First-principles data

According to SevenNet-0+D3(BJ) (machine-learned potential), IrSnSe in P21/c has a bulk elastic modulus of 126 GPa. At the hybrid DFT (HSE06) level, tetragonal YScIn2N4 in I4/mmm (at 4 GPa) shows a computed min. direct gap of 1.408 eV. According to DFT (r2SCAN), SiS2 in P21/c has a computed Eg of 3.4 eV. According to AM05+SOC, tetragonal LaCoAs in I41md (on the lattice of LaRhAs) has a density of states N(E) averaged over approximately EF ± 0.2 eV of 1.045 states/eV per atom, a max. atomic spin moment ms of 0.416 Bohr magnetons and a maximum absolute m_orb over all atomic sites of 0.050 Bohr magnetons. At the MACE-MPA-0+D3(BJ) (machine-learned potential) level, Sb4Se4BrCl3 in P3m1 (-3.6% uniaxial strain along [1-100]) (remark: without LO-TO splitting) shows a maximum zone-center phonon frequency (no LO-TO splitting) of 219 cm⁻¹. According to DFT (r2SCAN), MoP in P-6m2 (+1.5% biaxial strain in the (0001) plane) has a phonon-limited basal-plane resistivity at 300 K of 13.49 uOhm cm, a phonon-limited resistivity along the c axis at 300 K of 9.852 uOhm cm, an e-ph coupling constant of 0.283 and an electronic mean free path at T = 300 K of 9.818 nm. At the vdW-DF-cx level, LiZrPdAl in F-43m shows a mh* (harmonic average over directions) of 0.867 mₑ, a Voigt–Reuss–Hill shear modulus of 71.06 GPa, an E_Hill of 178.4 GPa, a c11 of 179.4 GPa and a c12 of 92.55 GPa. At the DFT (PBEsol) level, orthorhombic BaCaIr2Ge6 in Amm2 shows a volume per atom of 20 Å³/atom. According to DFT-LDA, tetragonal CsRbK4Te2H2 in I4/mmm (-4.5% uniaxial strain along [110], other dimensions held) has an E_strained − E_unstrained of 8.324 meV per atom and a uniaxial normal stress (compression negative) of -2.029 GPa. At the DFT (r2SCAN) level, monoclinic Sc2GaAlN4 in C2/m shows a volume per atom of 10 Å³/atom. At the DFT (PBEsol) level, AuCuGa4 in P4/mmm shows a computed Eg of 0.0 eV. According to hybrid DFT (HSE06), WTi in P42/mmc has a volume per atom of 16 Å³/atom. According to hybrid DFT (HSE06), TaMo2Si2C5 in P3m1 has a bulk elastic modulus of 234 GPa. At the DFT-LDA level, orthorhombic ordered CaSe0.25Te0.75 in Cmmm (remark: doubtful) shows an electron effective mass m* of 0.32 mₑ. According to DFT (r2SCAN), hexagonal SrCdSn in P63mc has an E_form of -0.6 eV atom⁻¹. At the MACE-MPA-0 (machine-learned potential) level, rhombohedral Mn4HgSTe4 in R3m (remark: not the ground state) shows a Voigt–Reuss–Hill shear modulus of 12.71 GPa, an E_Hill of 34.28 GPa, a c11 of 56.14 GPa, a c12 of 28.60 GPa, a c13 of 25.34 GPa and a c33 of 69.14 GPa. At the r2SCAN+rVV10 level, trigonal GeBiSe3 in P-31m (remark: doubtful: it includes the strain energy of another functional's geometry) shows an E_form of -0.4 eV atom⁻¹. According to DFT (PBEsol), Hf2TaNb5S12 in P1 has a Debye temperature ΘD from the average sound velocity of 344.0 K. According to r2SCAN+SOC, monoclinic B5N2Sb2As in Cm has a density of states N(E) averaged over approximately EF ± 0.4 eV of 0.061 states/eV per atom. At the DFT-LDA level, tetragonal Sc6In4GaSn in I4/mmm shows a density of states N(E) averaged over approximately EF ± 0.4 eV of 0.941 states/eV per atom. According to DFT (PBEsol), monoclinic RbC2N2Br in C2/m (-1.5% biaxial strain in the (001) plane) (remark: without LO-TO splitting) has a maximum zone-center phonon frequency (no LO-TO splitting) of 2139 cm⁻¹. At the LAK level, K2PtCl6-type K2RuBr6 shows a magnetic moment of 0.2 Bohr magnetons per atom. According to DFT (PBEsol), Ir5Ni in P4/mmm has a density of states N(E) averaged over approximately EF ± 0.2 eV of 1.046 states/eV per atom. At the mBEEF level, trigonal AgSnGaF6 in P312 shows a volume per atom of 16 Å³/atom.